DFT results

1. BaSrHfPbO6 (Pmm2, no. 25): HSE03 theoretical minimum direct band gap 2.761 eV
2. CdZn3S3Se (Pm, no. 6): HSE06@PBE theoretical minimum direct band gap 2.708 eV
3. CsCl-type RbI (Pm-3m): HSE06@PBE theoretical minimum direct band gap 4.577 eV [measured: RbI (rocksalt, Fm-3m): band gap = 6.1 eV]
4. Al4Sb3As (Amm2, no. 38), +1.6% biaxial strain in the (001) plane: PBE theoretical minimum direct band gap 0.288 eV